Computed values

| crystal | system | method | remark | result |
|---|---|---|---|---|
| gaseous OsO2Cl2 | name: dichlorodioxoosmium | ωB97M-V//ωB97X-D3(BJ) | - | Os 5d character of the vertically ionized orbital 51 %; Cl 3p character of the vertically ionized orbital 33 %; O 2p character of the vertically ionized orbital 14 %; rms radius of the hole orbital for vertical ionization 1.7 Å |
| amorphous phase of InGaZnO4 (270 K/ps quench) | Zn atom (neighbours O at 1.85, 1.88, 2.08 and 2.09 Å; nearest metal In at 3.10 Å; 2.75 Å from the defect) at interstitial H (charge +1; as a hydroxyl; nearest metals In at 2.4 Å, In at 2.6 Å, Zn at 2.8 Å, Zn at 2.8 Å and Ga at 2.8 Å) | LAK ΔSCF on r2SCAN geometries | not checked against measurements; a learned potential made the glass; without the cell's charged background, about 0.2 eV higher per unit of positive charge | ΔBE(Zn 2p) relative to the Zn mean in the defect-free film -0.08 eV |